[HISS] 1T-PdSe2 (space group P-3m1), (11-20) surface, 7.5 Å film: mean density of states in a window of roughly ±0.2 eV centred on EF = 0.311 states/eV per atom
[SCAN+rVV10] ZnMo2Ti3, (101)-oriented slab, approximately 9 Å thick, {310} in cubic notation: mean density of states in a window of roughly ±0.2 eV centred on EF = 1.040 states/eV per atom
[OFR2] AlGaHf (space group P4/nmm): mean density of states in a window of roughly ±0.2 eV centred on EF = 0.386 states/eV per atom
[OFR2] (100) AlLa2Si surface (space group P21/m), 5.8 Å thick: mean density of states in a window of roughly ±0.2 eV centred on EF = 1.392 states/eV per atom
[hybrid DFT (HSE06)] YAg2Al (space group Fm-3m), (110) surface, 9.5 Å film: mean density of states in a window of roughly ±0.2 eV centred on EF = 0.445 states/eV per atom
[hybrid DFT (HSE06)] NiMoAs (space group P-62m): mean density of states in a window of roughly ±0.2 eV centred on EF = 0.635 states/eV per atom
[hybrid DFT (HSE06)] LuLaO2 (space group R-3m), (11-20) surface, 8.4 Å film: mean density of states in a window of roughly ±0.2 eV centred on EF = 0.350 states/eV per atom
[DFT (r2SCAN)] TiNbMnRu (space group P4mm), (110) surface, 19.3 Å film: mean density of states in a window of roughly ±0.2 eV centred on EF = 0.446 states/eV per atom
[HISS] VFeSb (space group P63/mmc): mean density of states in a window of roughly ±0.2 eV centred on EF = 0.213 states/eV per atom, spin polarisation of the electronic states near the Fermi level = 11.89 %
[MS-PBEl] NbAu4 (space group I4/m), (100) surface, 9.6 Å film: mean density of states in a window of roughly ±0.2 eV centred on EF = 0.613 states/eV per atom
[r2SCAN+SOC] YPdAuIn (space group F-43m), (110) surface, 9.6 Å film: mean density of states in a window of roughly ±0.2 eV centred on EF = 0.572 states/eV per atom
[DFT (r2SCAN)] NiCu4 (space group I4/mmm), (101) surface, 7.4 Å film: mean density of states in a window of roughly ±0.2 eV centred on EF = 0.617 states/eV per atom